Simulation summary

Crystal & Space group & Method & Vibrational free energy F_vib at T = 50 K [meV per atom] & Vibrational free energy F_vib at T = 100 K [meV per atom] & Vibrational free energy F_vib at T = 200 K [meV per atom] & Vibrational free energy F_vib at T = 298 K [meV per atom] & Vibrational free energy F_vib at T = 600 K [meV per atom] & Vibrational free energy F_vib at T = 1000 K [meV per atom] \\
\hline
CuMnVS4 & Imma & r²SCAN & 42 & 39 & 26 & 3 & -108 & -315 \\
Li2Al2Si3O10·2H2O & No. 43 & r²SCAN & 129 & 128 & 121 & 109 & 42 & -95 \\
chalcopyrite Ga0.5Al0.5As & - & r²SCAN & 39 & 36 & 20 & -6 & -126 & -345 \\
Ca2HfWO6 & P21/c & r2SCAN+U & 60 & 59 & 49 & 31 & -60 & -238 \\
K2Zn(NH2)4 & P-1 & r²SCAN & 184 & 182 & 173 & 158 & 84 & -56 \\
Na2Zn(PO4)(OH) & No. 14 & r²SCAN & 98 & 96 & 86 & 70 & -14 & -176 \\
CaSF & No. 64 & r²SCAN & 42 & 40 & 27 & 5 & -106 & -311 \\
Y3Ag2Al7 & No. 166 & r²SCAN & 37 & 34 & 18 & -8 & -130 & -350 \\
SrCaMgSi2O7 & No. 4 & r²SCAN & 81 & 79 & 71 & 55 & -25 & -185 \\
Ca2PN3 & No. 64 & r²SCAN & 82 & 81 & 74 & 61 & -13 & -164 \\
Na5Y4Si4O16F & No. 82 & r²SCAN & 73 & 71 & 62 & 46 & -39 & -207 \\
BaBiGaO4 & No. 11 & r²SCAN & 52 & 48 & 32 & 7 & -109 & -318 \\
Hf3Si2 & No. 127 & r²SCAN & 38 & 35 & 19 & -8 & -130 & -350 \\
BaZnOS & No. 63 & r²SCAN & 38 & 34 & 17 & -11 & -137 & -362 \\
Y3ONS2 & No. 12 & r²SCAN & 50 & 48 & 36 & 15 & -88 & -282 \\
Sr2SnO4 & No. 55 & r²SCAN & 55 & 53 & 42 & 23 & -74 & -260 \\
SC16 GaAs & Pa-3 & r²SCAN & 31 & 27 & 8 & -21 & -155 & -393 \\
Hf4CN3 & Pm-3m & r²SCAN & 61 & 59 & 48 & 30 & -65 & -246 \\
VO2 & No. 2 & r2SCAN+U & 75 & 74 & 67 & 54 & -21 & -176 \\
P2S7 & No. 14 & r2SCAN+rVV10 & 51 & 48 & 32 & 8 & -104 & -311 \\
LaPO4 & No. 14 & r²SCAN & 85 & 84 & 75 & 59 & -21 & -180 \\
CdBeTe2 & No. 8 & r2SCAN+rVV10 & 33 & 27 & 4 & -30 & -175 & -425 \\
Ge-III & - & r²SCAN & 32 & 28 & 10 & -19 & -152 & -386 \\
Fe2Al9 & No. 14 & r²SCAN & 46 & 44 & 33 & 12 & -92 & -288 \\
Zn(H2PO2)2 & No. 51 & r2SCAN+rVV10 & 145 & 143 & 135 & 121 & 54 & -79 \\
face-centered cubic Au & - & r²SCAN & 13 & 4 & -31 & -78 & -266 & -576 \\
Ba6HfO8 & No. 225 & r²SCAN & 38 & 34 & 16 & -12 & -139 & -367 \\
Ca2Mg(PO4)2·2H2O & No. 2 & r²SCAN & 134 & 133 & 127 & 116 & 54 & -75 \\
lautite (CuAsS) & No. 62 & r²SCAN & 35 & 31 & 13 & -15 & -144 & -375 \\
Ge2ON2 & No. 44 & r²SCAN & 86 & 85 & 78 & 65 & -8 & -156 \\
BaMg(SO4)2 & R-3 & r²SCAN & 91 & 90 & 80 & 65 & -14 & -170 \\
MnTeO3 & Pnma & r2SCAN+U & 56 & 54 & 43 & 23 & -77 & -265 \\